formula & symmetry & theory & Bader partial charge averaged over La sites [e] & Bader partial charge averaged over Cu sites [e] & Bader partial charge averaged over In sites [e] \\
\hline
La12Cu5In & Immm & r2SCAN & 0.75 & -1.43 & -1.89 \\